Simulation summary

With HSE06, we obtain for C10H21Br2N3 (P21) a calculated least direct gap of 5.22 eV and a calculated band gap with spin-orbit coupling of 5.12 eV.
Calculations on Rh2PdAl8 (P-1) with r²SCAN yield a width of hyperbolic range of 0.00 eV and a mean interband ε2 from 800 to 2500 nm of 34.